HSE06 (relaxed in HSE06) gives amorphous indium gallium zinc oxide (In:Ga:Zn = 4:1:1 in atomic ratio) with interstitial oxygen (remark: a learned potential made the glass; not checked against measurements, and a related check on crystals missed) a σ of ε(0/-2) over sites of 0.20 eV, a σ of ε(0/-1) over sites of 0.30 eV, a σ of ε(-1/-2) over sites of 0.20 eV, a σ[ε(0/-2) − EV] over sites of 0.19 eV, a σ[ε(0/-1) − EV] over sites of 0.30 eV and a σ[ε(-1/-2) − EV] over sites of 0.20 eV.
HSE predicts that interstitial H in amorphous In-W oxide (In:W = 14:1) (remark: a learned potential made the glass; not checked against measurements; the RPA puts such levels lower in energy; single trapped electrons weren't searched, and may be lower in hybrids; some of its traps are shallow in r2SCAN, and may ionise in a larger cell) has a σ of ε(+1/-1) over sites of 0.17 eV and a std. dev. of ε(+1/-1) across sites, each charge state taken after any hop to lower energy of 0.15 eV.
HSE predicts that amorphous indium hafnium zinc oxide (In:Hf:Zn = 3:1:2 in atomic ratio) with interstitial hydrogen (remark: a learned potential made the glass; not checked against measurements; the RPA puts such levels lower in energy) has a SD over sites of the (+1/-1) CTL (hydridic H only at q = -1) of 0.19 eV.
r²SCAN gives oxygen interstitial (O_i) in amorphous Ga-Zn oxide with Ga:Zn = 1:1 (remark: a learned potential made the glass; not checked against measurements, and a related check on crystals missed) a σ of ε(0/-2) over sites of 0.19 eV and a σ[ε(0/-2) − EV] over sites of 0.21 eV.
HISS predicts that interstitial H in amorphous In-Sn oxide (In:Sn = 1:1) (remark: a learned potential made the glass; not checked against measurements) has a SD over sites of the (+1/-1) CTL (hydridic H only at q = -1) of 0.15 eV.
DD-PBE0 predicts that substitutional Cl on the O site in amorphous In-Zn-O (In:Zn = 5:1) (remark: a learned potential made the glass; not checked against measurements; some sites trap no further electrons; some of its traps are shallow in r2SCAN, and may ionise in a larger cell) has a σ of ε(+1/-1) over sites of 0.42 eV.
DD-PBE0 gives interstitial H in amorphous In-Ga-Sn oxide (In:Ga:Sn = 1:1:1) (remark: a learned potential made the glass; not checked against measurements; some of its traps are shallow in r2SCAN, and may ionise in a larger cell) a σ of ε(+1/-1) over sites of 0.24 eV and a std. dev. of ε(+1/-1) across sites, each charge state taken after any hop to lower energy of 0.25 eV.
HSE06 (relaxed in HSE06) predicts that an O vacancy holding one H in amorphous In-Sb oxide (In:Sb = 5:1) (remark: a learned potential made the glass; not checked against measurements; the RPA puts such levels lower in energy; some of its traps are shallow in r2SCAN, and may ionise in a larger cell) has a σ of ε(+1/-1) over sites of 0.11 eV and a std. dev. of ε(+1/-1) across sites, each charge state taken after any hop to lower energy of 0.17 eV.
DD-PBE0 predicts that interstitial H in amorphous In-W oxide (In:W = 5:1) (remark: a learned potential made the glass; not checked against measurements; single trapped electrons weren't searched, and may be lower in hybrids) has a σ of ε(+1/-1) over sites of 0.19 eV, a std. dev. of ε(+1/-1) across sites, each charge state taken after any hop to lower energy of 0.19 eV and a SD over sites of the (+1/-1) CTL (hydridic H only at q = -1) of 0.20 eV.
HSE06 (relaxed in HSE06) gives an O vacancy in amorphous In-Sn oxide (In:Sn = 5:1) (remark: a learned potential made the glass; not checked against measurements; the RPA puts such levels lower in energy; some of its traps are shallow in r2SCAN, and may ionise in a larger cell; leaves out sites that trap nothing; at some sites another trap is over 1 eV lower) a σ of ε(+2/0) over sites of 0.45 eV and a std. dev. of ε(+2/0) across sites, each charge state taken after any hop to lower energy of 0.38 eV.
DD-PBE0 gives an O vacancy capturing one H in amorphous Sn-Zn-O (Sn:Zn = 2:1) (remark: a learned potential made the glass; not checked against measurements; some of its traps are shallow in r2SCAN, and may ionise in a larger cell; at some sites another trap is over 1 eV lower) a σ of ε(+1/-1) over sites of 0.32 eV and a std. dev. of ε(+1/-1) across sites, each charge state taken after any hop to lower energy of 0.35 eV.